formula; case; functional; remark; distance from C to the nearest host atom [Å]; number of nearest neighbours of C
one additional C atom incorporated in an amorphous Ti42C17N41 matrix; average of cells, highest saddle of the minimax percolating path; r2SCAN; a learned potential made the glass; 1.59; 5